Calculations on the (010) surface of ZrFe4Si2 in Pnnm (ending in Zr over Fe and, on the other side, ending in Fe over Fe and Si) with r2SCAN yield a mean surface energy of 2.33 J/m² and a mean tensile surface stress averaged over directions of 0.9 N/m.

With r2SCAN, we obtain for a neutral missing Ag atom (v_Ag) in SrAg₄Sb₂ in R3̄m, No. 166 (Ag-rich chemical potential, lattice site 6c, frac. coords. [0, 0, 0.14]) a formation energy of 0.09 eV.

With r2SCAN+rVV10, we obtain for the Cu_Zr + Zr_Cu antisite pair in Cu₂ZrTe₃ in C2/m, No. 12 (charge: 0) an energy to exchange two nearby atoms of 2.01 eV.

With HSE06, we obtain for strontium lutetium oxide (100) in Pnma, No. 62 (outermost layer half a plane of Sr, subsurface O, from the bulk band edges) an ionization potential of 4.15 eV.

Calculations on the (001) surface of In5Bi2Te in Cm (ending in In over Te) with r2SCAN+rVV10 yield a work function of 4.02 eV.

Calculations on an O self-interstitial (Oᵢ) in RbSmO₂ in R3̄m, No. 166 with HSE06 (remark: further charges may be stable; 4f levels left out) yield a transition level above valence band (+1/0) of 0.58 eV, a transition level below conduction band (+1/0) of 4.35 eV, a transition level above valence band (0/-2) of 3.20 eV and a transition level below conduction band (0/-2) of 1.73 eV.

With r2SCAN, we obtain for a neutral missing Sc atom (v_Sc) in Sc₅Ge₄ in Pnma, No. 62 (Sc-rich chemical potential, lattice site 4c, frac. coords. [0.21, 0.25, 0.0]) a unrelaxed formation energy of 3.21 eV and a change of net moment of 0.0 μB.

With r2SCAN, we obtain for Ru₂Si (100) in C2/m, No. 12 (outermost layer Ru, subsurface Si) a surface energy of 2.80 J/m².

With HSE06, we obtain for Mg on Cu's site next to N on O's site in Cu2O in Pn-3m (remark: Mg_Cu–N_O(+1) has rearranged away from the named sites; Mg_Cu–N_O(0) has rearranged away from the named sites) a transition level above valence band (+1/0) of 0.05 eV and a transition level below conduction band (+1/0) of 1.98 eV.

Calculations on a vacancy–B defect pair (v_Si–B_C) in 3C-silicon carbide in F4̄3m, No. 216 with HSE06 (remark: B_C–v_Si(-1) can rearrange into a lower defect; v_Si can rearrange into a lower defect) yield a binding energy (positive if they attract) (Fermi level at the conduction band's bottom) of 0.59 eV.

Calculations on NiAs-type PtSn (101̄0) in P6₃/mmc, No. 194 (outermost layer Sn, subsurface 2 Pt) with r2SCAN yield a work function of 4.45 eV.

With r2SCAN, we obtain for Cu₃Al (101) in I4/mmm, No. 139 (outermost layer Cu, subsurface Cu and Al and, on the other side, outermost layer Cu, subsurface Al) a mean surface energy of 1.89 J/m² and a mean tensile surface stress averaged over directions of 0.9 N/m.

With r2SCAN+rVV10, we obtain for MgCd₃S₄ (100) in P4̄3m, No. 215 (outermost layer half a plane of Cd, subsurface 2 S) a surface energy of 0.77 J/m².

With r2SCAN, we obtain for Ru₄Si₃ (017) in Pnma, No. 62 (outermost layer Ru₄Si₃, subsurface Ru₄Si₃) a work function of 4.86 eV.

With HSE06, we obtain for Pr₆N₃S₄Br (101) in Pnma, No. 62 (outermost layer S (out of PrNS), subsurface Pr, Pr, S, N, Pr₂NS₂, S, Pr, PrN (out of PrNS) and Pr, from the bulk band edges) (remark: 4f levels left out) an electron affinity of 3.32 eV.

With r2SCAN, we obtain for PdU₂S₄ (121) in Fdd2, No. 43 (outermost layer U, subsurface 3 S) a work function of 4.27 eV.

Calculations on AsPO₅ (010) in P2₁2₁2₁, No. 19 (outermost layer O, subsurface O and As, from the bulk band edges) with HSE06 yield an ionization potential of 11.10 eV.

With r2SCAN, we obtain for strontium diazenide (001) in I4/mmm, No. 139 (outermost layer N, subsurface Sr) a tensile surface stress averaged over directions of 1.1 N/m.

With r2SCAN, we obtain for the (010) surface of MgMn2Se3 in Immm (ending in MgMn2Se3 over MgMn2Se3) a surface energy of 0.39 J/m².

Calculations on a Pm-on-Sn substitution (Pm_Sn) in TiSn₉O₂₀ in C2/m, No. 12 (Wyckoff 4i, at 0.2 0 0.2 in direct coordinates) with r2SCAN with HSE06 band edges (remark: further charges may be stable) yield a zero phonon line (electron capture at charge 0) of 2.43 eV, a relaxation energy (electron capture at charge 0) of 1.03 eV, a mean phonon energy (electron capture at charge 0) of 49 meV, a lower bound on the Huang Rhys factor (electron capture at charge 0) of 21.0, a classical barrier to nonradiative capture (electron capture at charge 0) of 0.47 eV and an emission peak if radiative (electron capture at charge 0) of 1.40 eV.

Calculations on a missing Sr atom (v_Sr) in SrLuCuS₃ in Cmcm, No. 63 (under the most favorable growth conditions for the defect) with r2SCAN with HSE06 band edges (remark: further charges may be stable) yield a formation energy with Fermi level at valence band top (charge +2) of 2.56 eV, a formation energy with Fermi level at valence band top (charge -1) of 1.92 eV and a formation energy with Fermi level at valence band top (charge -2) of 2.36 eV.

With HSE06, we obtain for a vacancy–Li defect pair (v_Ga–Li_Zn) in IGZO in P2/m, No. 10 (alloy in an ordered configuration) (remark: the host may rearrange around Li_Zn–v_Ga(-1); Li_Zn–v_Ga can rearrange into a lower defect) a net spin moment (charge -1) of 1 μB.

With r2SCAN+rVV10 with HSE06 band edges, we obtain for F on Se's site in HgCd3Se4 in P-43m (in the growth that favours it most) a formation energy with Fermi level at valence band top (charge +1) of 0.24 eV, a formation energy with Fermi level at valence band top (charge 0) of 1.30 eV and a formation energy with Fermi level at valence band top (charge -1) of 2.65 eV.

With r2SCAN+U, we obtain for CoRuF₆ (0001) in R3̄, No. 148 (outermost layer half a plane of Co, subsurface 3 F) a filled surface states above valence top of 0.35 eV and a tensile surface stress averaged over directions of -1.0 N/m.